Simulation summary

crystal  symmetry  system  method  result
LuMgIn  No. 189  element: H  r²SCAN  average binding energy of interstitial H 0.18 eV/atom; volume increase of the H-filled structure relative to the unfilled host 2.5 %; hydrogen uptake in atoms per formula unit 1; E_hull of the H-filled phase (that phase excluded from the hull) 122 meV atom⁻¹
UIrZn  P-62m  element: H  r²SCAN  average binding energy of interstitial H 0.09 eV/atom; volume increase of the H-filled structure relative to the unfilled host 3.9 %; hydrogen uptake in atoms per formula unit 0.67; E_hull of the H-filled phase (that phase excluded from the hull) 28 meV atom⁻¹; volume increase per H atom 3.3 Å3